| Crystal | Space group | System | Method | Remark | ¹¹B isotropic HFCC [MHz] | ¹¹B anisotropic hyperfine constant b (A∥ = a + 2b) [MHz] |
|---|---|---|---|---|---|---|
| BN (boron nitride) | F-43m | hydrogen–silicon complex (H_i–Si_B), charge +1, spin 1/2, about C3v symmetry, nucleus: B with 4 N at 1.53 to 1.60 Å and 1 H at 1.60 Å, 1.6 Å from the atom with the most spin, mean of 3 alike | r²SCAN on HSE06 geometries | this charge is never the stable one; in a test radical the isotropic part was over 25% off the all-electron value | 10.2 | 1.38 |